DFT results

We ran PBE on alpha-CsCl (Pm-3m) (+1.5% biaxial strain in the (001) plane) and found that its density is 3.663 g/cm³, its mean distance to the nearest neighbour is 3.674 Å, its shortest distance from Cl to its first shell of neighbours is 3.674 Å, its longest distance from Cl to its first shell of neighbours is 3.674 Å and its strain normal to the (001) plane is -0.454 %. Experimentally, unstrained CsCl (cubic, Pm-3m) has a density of 3.97 g/cm³.